DFT results

Si vacancy with added 2 H near the interface of nitrided SiO2 on 4H-SiC(11-20), 2.2 Å into the 4H-SiC from interface 1 by r2SCAN (remark: one site in one model; a metastable level in HSE06; the defect moves or rebonds away from this site; includes a wider rearrangement of the stack; the same calculation in HSE06 missed its lab check) -> transition level above valence band of 4H-SiC (+2/+1) 0.47 eV